{"formula": "BeZnSi2P4", "sg": "I-4", "xc": "HSE06 with spin-orbit coupling where it matters, at 300 K", "HSE06 density-of-states hole mass mdh [m_0]": 0.96}
{"formula": "aluminum arsenite (AlAsO3)", "sg": "Pnma", "case": "start: r²SCAN, carriers: holes", "xc": "G₀W₀@r2SCAN, with spin-orbit coupling where it matters, at 300 K", "p-type DOS effective mass md* at the G₀W₀ level [m_0]": 5.90}
{"formula": "Ba4OF6", "sg": "P42/nmc", "xc": "a fit to the RPA's screening (on r2SCAN's bands)", "screening parameter [Å⁻¹]": 1.33}
{"formula": "K5AsS4Br2", "sg": "Amm2", "xc": "r2SCAN meta-GGA", "r2SCAN electronic dielectric constant": 2.93}
{"formula": "LiNiPO4", "sg": "Pnma", "xc": "r2SCAN+U, with HSE06's ε∞", "ω_max(Γ) with LO–TO splitting [cm^-1]": 1179, "static birefringence Δn(0)": 0.071}
{"formula": "Li4Ni3Ti5O16", "sg": "Cm", "xc": "r2SCAN+U, with HSE06's ε∞", "static dielectric constant ε0": 24.1}
{"formula": "Fe13Pt3", "sg": "Pm-3m", "xc": "r2SCAN meta-GGA", "theoretical electronic band gap [eV]": 0.00}
{"formula": "Y3RhO6", "sg": "R-3", "xc": "r2SCAN meta-GGA", "formation energy per atom [eV/atom]": -3.12}
{"formula": "AgCuZnSiTe4", "sg": "I-4", "xc": "AMSET without the carriers' screening of phonons (r2SCAN's bands fitted to HSE06's, with spin-orbit coupling)", "Fröhlich scattering fraction for holes in the impurity-free crystal at 600 K [%]": 93, "ratio of the maximum p-type power factor along the best axis to the worst-axis power factor at the same carrier concentration (AMSET, 600 K)": 1.1, "p-type PF_max (AMSET, best axis, 600 K) [μW/(cm K²)]": 24.1, "hole conductivity σp from AMSET (10¹⁹ holes/cm³, 600 K) [S/cm]": 100, "μp from AMSET at 600 K and 10¹⁹ holes/cm³ [cm²/(V s)]": 62}
{"formula": "K6PbSe4", "sg": "P63mc", "xc": "r2SCAN, of the electrons alone, at long wavelengths", "birefringence": 0.013, "n": 1.987}
{"formula": "Ge2SiS6", "sg": "Ibam", "xc": "r2SCANh", "net spin moment [Bohr magnetons per atom]": 0.00}
{"formula": "Mn3Fe", "sg": "Pmmm", "xc": "r2SCAN+rVV10", "maximum local moment m_max [Bohr magnetons]": 3.58, "net magnetization [T]": 1.23, "unsigned degree of spin polarisation at EF [%]": 43}